{"formula": "RbPSe2", "sg": "Imm2", "xc": "HSE06", "magnetic moment per atom [μB/atom]": 0.0}
{"formula": "CsCuSnS3", "sg": "P2221", "xc": "r²SCAN", "magnetic moment per atom [μB/atom]": 0.0}
{"formula": "RhAuBi2", "sg": "P-3m1", "xc": "r²SCAN", "magnetic moment per atom [μB/atom]": 0.0}
{"formula": "half-Heusler HfPtGe", "sg": "F-43m", "xc": "r²SCAN", "magnetic moment per atom [μB/atom]": 0.0}